wurtzite-derived ZnSiN2, +4.5% [001]/[100] shear strain | HSEsol | calculated smallest direct gap 5.059 eV
rhombohedral GaAl3BAs5 (No. 160) | HSE06 hybrid DFT | calculated smallest direct gap 1.033 eV